The Li_Mg defect (site 1 of 2) in AgPt12Mg3 (P4/mmm) (1 in 6) was studied in SevenNet-l3i5 (machine-learned potential), where its energy of substitution equals 0.74 eV.
The Ga_Zn defect (site 1 of 2) in Zn4Au5Hf (P4/mmm) (1 in 16) was studied in PBEsol, where its energy of substitution equals 0.17 eV.
In substituting for Ga in VRh3Ga2 (P4/mmm) (1 in 8) was studied in r2SCAN, where its energy of substitution equals 0.95 eV.
Within optB88-vdW, the Ag_Rh defect in RhY3Si3 (P-1) (1 in 4) (remark: doubtful: it includes the strain energy of another functional's geometry) is found to have an energy of substitution of 1.68 eV.
Within PBEsol, the Ca_Sr defect in Mg5Sr (P6/mmm) (1 in 12) is found to have an energy of substitution of 0.19 eV.
The Ti_V defect (next to 8 V) in CoV7 (Im-3m) (1 in 28) was studied in BEEF-vdW (remark: doubtful: it includes the strain energy of another functional's geometry), where its energy of substitution equals 0.45 eV.
Si substituting for Ga in In3Ga2P2Sb3 (C2) (1 in 6) was studied in LDA (remark: doubtful: it includes the strain energy of another functional's geometry), where its energy of substitution equals 1.25 eV.
Se substituting for S in IrSF (R3m) (1 in 16) was studied in SevenNet-l3i5+D3(BJ) (machine-learned potential), where its energy of substitution equals 0.36 eV.
Within r2SCAN+rVV10, the P_Se defect (next to 4 Hg) in ordered Mg0.6Hg0.4Se (I-4m2) (1 in 25) (remark: doubtful) is found to have an energy of substitution of 1.48 eV.
The Hf_Ti defect (site 4 of 4) in Ti8CN4 (P-4m2) (1 in 16) was studied in vdW-DF-C09 (remark: doubtful: it includes the strain energy of another functional's geometry), where its energy of substitution equals 0.25 eV.
The Au_Rh defect in Ni2RhIr (I-4m2) (1 in 9) was studied in r2SCAN, where its energy of substitution equals 1.19 eV.
Within PET-OMat-S (machine-learned potential), the Zr_Ta defect (site 1 of 2) in SnTa4C2As (P-6m2) (1 in 16) is found to have an energy of substitution of -0.94 eV.
Within HSE06, rubidium on the potassium site (site 2 of 3) in rhombohedral K3WO3F3 (R3, No. 146) (substitution level 1/12) (remark: doubtful: it includes the strain energy of another functional's geometry) is found to have an energy of substitution of 0.22 eV.
The Sb_Te defect in GaZn2CuTe4 (I-42m) (1 in 16) was studied in HSE06 (remark: doubtful: it includes the strain energy of another functional's geometry), where its energy of substitution equals 1.60 eV.
Within rSCAN, the Ba_Rb defect in AuRbTe (P63/mmc) (1 in 8) (remark: doubtful: it includes the strain energy of another functional's geometry) is found to have an energy of substitution of -0.83 eV.
The Br_Te defect in La2AsTe (R3m) (1 in 13) was studied in PBEsol, where its energy of substitution equals -0.24 eV.